Simulation summary

TiPd₃ (space group No. 59), (001)-plane biaxial strain: +3% | SOGGA (remark: doubtful: the average over energy may be far from the value at the Fermi level itself, and can even change the other way) | density of states within about 0.2 eV of the Fermi level 0.531 states/eV per atom
TiNb5NiPt (space group Pmm2), -1.5% biaxial strain in the (100) plane | r2SCAN+SOC | density of states within about 0.2 eV of the Fermi level 0.747 states/eV per atom